Computed values

Calculations on the band of the Si-O stretch of O bonded to Ge and Si (mixed with the Ge-O stretch of O bonded to Ge and Si; one mode per cell) at the reacting site after the step O-H* + SiMe3(NMe2) → O-SiMe3* + HNMe2 on Ge(100)-(2×1) surface made up of H–Ge–Ge–OH dimers with all OH groups on one side of the row (1.3 nm² supercell) with GGA-PBEsol (remark: not checked against measurements; the product may have lower forms) yield an infrared intensity (per cell, field normal to the surface) of 160 km/mol. With transition-state theory on r2SCAN+rVV10, we obtain for the reaction [C6H6N]* + Ru(cymene)(chd) → [C6H6N]Ru(cymene)* + chd (Ru(cymene)(chd) = (1,3-cyclohexadiene)(p-cymene)ruthenium) at a full inhibitor layer of aniline (bound by aniline → C6H6N* + ½ H2; 1.9 per nm²), less one molecule per cell, on clean Ru(0001) (1.57 nm² surface unit cell, gas-phase pressure of 10 Pa) (remark: not checked against measurements; crowded by its periodic images; from a constrained structure, not a true saddle; with estimated vibrations) a log10 of the prefactor of the reaction from the adsorbed state in s⁻¹ (250 °C) of 13.1 and a log10 of the rate constant of the reaction from the adsorbed state in s⁻¹ (250 °C) of -6.1. With r2SCAN meta-GGA, we obtain for a gold interstitial in orthorhombic zirconium dioxide (Pca2_1, #29) (remark: the spin is unsure; a lower state may be missing; the guest may have taken a host atom's site) a unpaired electrons (charge -1) of 0.0. With r2SCAN meta-GGA, we obtain for an O atom (bonded to 2 Ga and 1 Zn; 2.56 Å from the defect) at an O vacancy (charge +2; the missing O was bonded to 1 In, 1 Ga and 1 Zn; nearest metals In at 2.3 Å, Zn at 2.4 Å, Ga at 2.7 Å, Zn at 2.9 Å and Zn at 3.5 Å) in a-InGaZnO4 (low density, 4.75 g/cc) (remark: not checked against measurements; a learned potential made the glass; includes a lasting rearrangement of the glass; without the cell's charged background, about 0.2 eV higher per unit of positive charge; with the core hole its sign may differ) an initial-state O 1s binding-energy shift (relative to its element's mean in the defect-free film) of 0.67 eV and an initial-state O 1s binding-energy shift (relative to the same atom without the defect) of 0.36 eV. Calculations on an In atom (bonded to 6 O; 2.70 Å from the defect) at an O vacancy holding two H (charge +2; as one H on metal and a hydroxyl; the missing O was bonded to 1 In, 1 Ga and 1 Zn; nearest metals Zn at 1.7 Å, Ga at 2.0 Å, In at 2.8 Å, Zn at 3.3 Å and Zn at 3.3 Å) in amorphous In-Ga-Zn-O (In:Ga:Zn = 5:1:6) with LAK on r2SCAN geometries (remark: such values missed their lab check, which had only other elements; a learned potential made the glass) yield a quadrupole coupling C_Q of ¹¹⁵In of -149 MHz. Calculations on a substitutional nickel atom in diamond cubic silicon (charge +1, spin 1/2, about C3v symmetry, nucleus: Ni with 4 Si at 2.28 to 2.29 Å, part of the defect and with the most spin) with r2SCAN on HSE06 geometries (remark: sensitive to the k-mesh) yield a net spin on the atom (in its Voronoi cell) of 0.305 electrons. With PBEsol on r2SCAN+rVV10 geometries, we obtain for a free-standing (011) film of 3 cation layers cut from non-polar orthorhombic (Pbcn) HfO2 (indexed on a 4.9 × 5.7 × 5.2 Å cell, bare) (remark: not checked against measurements; the film left that phase as it relaxed, and what it became depends on the search) an excess energy per surface area (mean of both faces, relative to the crystal) of 1.465 J/m², an energy relative to the bulk monoclinic (P21/c) phase of 1286.7 meV per cation and a magnitude of the difference between its faces' vacuum levels of 0.00 eV. Calculations on an oxygen interstitial in hexagonal zirconium (P6_3/mmc, #194) (most stable position, O coordination: 6 Zr, O source: O2(g)) with PBEsol on rescaled r2SCAN geometries (remark: the same calculation in r2SCAN missed its lab check on heats of solution) yield a solution energy (without zero-point energy) of -5.77 eV and a solution energy (with zero-point energy from r2SCAN) of -5.74 eV. With RPBE//rev-vdW-DF2, we obtain for O2 adsorbed on Rh(111) precovered with 4.0 Cl per nm² (1.01 nm² cell) (remark: the same calculation in rev-vdW-DF2 missed its lab check on clean surfaces; an adsorbed state may be short-lived) a change in adsorption energy from the clean surface (positive if weaker) of 0.20 eV. With scalar-relativistic r2SCAN, we obtain for the Be–Sb pair (neutral atoms, isolated) (in the lowest electronic state located) a highest occupied orbital energy (0.4 Å apart) of -5.86 eV, a highest occupied orbital energy (0.45 Å apart) of -6.50 eV, a highest occupied orbital energy (0.5 Å apart) of -7.22 eV, a highest occupied orbital energy (0.6 Å apart) of -6.56 eV, a highest occupied orbital energy (0.7 Å apart) of -6.84 eV and a highest occupied orbital energy (0.8 Å apart) of -6.88 eV. Calculations on the γ-line for a rigid shift of 1/3[-12-10] on the (10-10) plane of hexagonal gallium nitride (P6_3mc, #186) (cut through the narrow interlayer gap, 0.92 Å wide) with PBEsol on r2SCAN geometries (remark: not checked against measurements) yield a unstable stacking fault energy (also relaxed sideways) of 2651 mJ/m². Calculations on OH⁺ formation by elimination of neutral WCl2 from gas-phase WCl2(OH)⁺ with ωB97M-V//ωB97X-D3(BJ) (remark: not checked against measurements; a ground state's spin is unsure) yield a dissociation energy at 0 K of 10.13 eV. Calculations on Ti(OMe)4 adsorbed on hydroxylated anatase TiO2(001), with 4.7 terminal OH per nm² (coverage 0.78 per nm², intact) with r2SCAN+rVV10 (remark: the real surface's reconstruction is left out) yield a deformation energy of the surface of 1.63 eV, a deformation energy of the adsorbate of 1.34 eV, an interaction energy of the deformed adsorbate and surface of -5.31 eV and a nonlocal dispersion term of the adsorption energy of -0.74 eV. Calculations on the Ru_2 cluster on α-Al2O3(0001) hydroxylated with 15.3 bridging OH per nm² (most stable configuration found, no reaction with the surface) with HSE06+D3(BJ)//r2SCAN+rVV10 (remark: the same calculation in r2SCAN+rVV10 missed its lab check; rests on an intact structure that is metastable against reacting with the surface) yield a binding energy per atom against isolated adatoms (positive if bound) of 1.04 eV and an energy to detach one atom as an isolated adatom of 2.07 eV. Calculations on O* on EtCp-precovered Ir(111) (1.9 EtCp/nm²) (1.61 nm² surface supercell) with RPBE//rev-vdW-DF2 (remark: the same calculation in rev-vdW-DF2 missed its lab check on clean surfaces) yield a formation energy (against H2O(g) and H2(g)) of 0.96 eV. With HSE06-D3(BJ)//r2SCAN+rVV10 with a ωB97M-V cluster correction, we obtain for the etch step (*Ge)(*GeH)(*Si)Si(OH) + H2O(g) + H2O(g) → (*Ge)(*GeH)Si(OH)2 + *SiH + H2O(g) (H2O breaking the Si-Si back bond, with a second H2O as the proton's relay) on Si0.5Ge0.5(100), with OH on each dimer's Si and H on its Ge, on alternate sides of the row (at the Si that starts bonded to O at 1.66, Si at 2.36, Ge at 2.40 and Ge at 2.47 Å, whose 2.36 Å bond breaks, 1.22 nm² cell) (remark: not checked against measurements; one random arrangement of the alloy) a co-adsorption energy of both molecules before reaction (negative if bound) of -1.25 eV, a reaction energy (from the separated reactants to the separated products) of -0.63 eV, a reaction energy (from the separated reactants to the adsorbed products, before desorption) of -1.13 eV and a desorption energy of the gaseous product of 0.50 eV. Calculations on the reaction Si-C + HF → Si-F + H-C of one molecule with one Si-C bond in hydrogenated amorphous silicon carbide (SiC:H) with 42% H (modelled as Si40C44H60) (at one 1.95 Å bond picked as typical, with the attacked Si bonded to 1 H and 3 C, and the leaving C to 4 Si at angles of 108°, 109° and 110° to the bond) with PBE0-D3(BJ) on r2SCAN+rVV10 geometries (remark: barely checked against measurements; the glass is a bond-switching model; probably about 0.2 eV too low, to judge by coupled cluster on molecules; the highest of 2 saddles; a higher saddle may lie on the way) yield a transition-state energy (relative to the free gas and the empty glass) of 1.97 eV and an activation barrier (from the molecule's lowest state beside the bond) of 2.02 eV. With transition-state theory on r2SCAN+rVV10, we obtain for the reaction N-H* + Ru(EtCp)2 → N-Ru(EtCp)* + EtCpH (Ru(EtCp)2 = bis(ethylcyclopentadienyl)ruthenium) at a full inhibitor layer of butyltrihydroxysilane (bound by Si(nBu)(OH)3 + NH2* → SiC4H11O3* + NH3; 3.4 per nm²), less one molecule per cell, on amorphous Si3N4 film surface with NH2 and NH site densities of 4.3 and 4.3 nm⁻², respectively (1.16 nm² surface unit cell, gas-phase pressure of 10 Pa) (remark: not checked against measurements; an unconfirmed saddle; its edge-sharing tetrahedra may be unusually reactive; one patch of a glass that a learned potential made; the reference layer relaxed to a lower form; the separated products may be too high; the slab has a lower form; with estimated vibrations) a log10 of the net rate per site in s⁻¹, ignoring competing reactions (150 °C) of -28.8, a log10 of the net rate per site in s⁻¹, ignoring competing reactions (250 °C) of -23.5 and a log10 of the net rate per site in s⁻¹, ignoring competing reactions (350 °C) of -19.9. Calculations on the (11-24) twin boundary in WC-type WC with GGA-PBEsol (remark: not checked against measurements; a lower structure may exist) yield a grain boundary energy of 3.636 J/m². With r2SCAN meta-GGA, we obtain for a Ga atom (bonded to 4 O; 3.64 Å from the defect) at interstitial H (charge -1; as a hydroxyl; nearest metals Ga at 2.5 Å, Ga at 2.5 Å, Zn at 2.6 Å, Zn at 2.7 Å and Ga at 3.1 Å) in amorphous gallium zinc oxide with an atomic Ga:Zn ratio of 2:1 (remark: not checked against measurements; a learned potential made the glass; metals trap two of the electrons, and in HSE06 such forms are almost never as stable as charge +1; includes a lasting rearrangement of the glass; without the cell's charged background, about 0.2 eV higher per unit of positive charge; with the core hole its sign may differ) an initial-state Ga 1s binding-energy shift (relative to its element's mean in the defect-free film) of -0.06 eV and an initial-state Ga 1s binding-energy shift (relative to the same atom without the defect) of 0.12 eV. With B2GP-PLYP-D3(BJ)//ωB97X-D3(BJ), we obtain for the gas-phase dissociative electron attachment e⁻ + AsH2(NEt2) → AsH2⁻ + NEt2 (remark: not checked against measurements) a thermochemical threshold energy at 0 K of 1.10 eV. Calculations on InGaZnO4 (R3m) doped with niobium to 7.7×10²⁰ atoms/cm³ (6.25% of the zinc sites) (periodically doped crystal, Ga and Zn segregated by layer, neutral dopants, cell held at the pristine r2SCAN size and shape, no spin-orbit interaction) with TASK on r2SCAN geometries (remark: not checked against measurements; dopant states pin the Fermi level, so the carrier count is an estimate) yield a shift of the valence band edge on doping (aligned at the host's cores) of -0.086 eV, a spectral weight kept by the valence band edge of 82 %, a share of the valence band edge on Nb of 0.2 %, a spin splitting of the valence band edge (minority minus majority) of 0.003 eV, a shift of the conduction band edge on doping (aligned at the host's cores) of -0.039 eV and a spectral weight kept by the conduction band edge of 99 %. With transition-state theory on HSE06-D3(BJ)//r2SCAN+rVV10, we obtain for the etch step (*O)2Si(CH3)2 + HF(g) + HF(g) → (*O)SiF(CH3)2 + *OH + HF(g) (HF breaking the Si-O back bond, with a second HF as the proton's relay) on amorphous SiO2 with a surface Si-CH3 density of 4.1 nm⁻² (Si site with initial bond lengths Si-O 1.64, 1.65 Å and Si-C 1.84, 1.85 Å, breaking the 1.65 Å bond, 1.45 nm² cell) (remark: r2SCAN+rVV10 missed its lab check on barriers; may include the release of crowding strain; one patch of a glass that a learned potential made; one site of one small amorphous model) a log10 of the rate constant of crossing the barrier in s⁻¹ (from the adsorbed state, 25 °C) of -8.0, a log10 of the rate constant of crossing the barrier in s⁻¹ (from the adsorbed state, 250 °C) of 0.3 and a log10 of the rate constant of crossing the barrier in s⁻¹ (from the adsorbed state, 600 °C) of 4.6. Calculations on W(110) with Si in a quarter of its top layer with r2SCAN+rVV10 (remark: the added element's arrangement is assumed) yield a d-band centre of top-layer W relative to the Fermi level of -0.06 eV.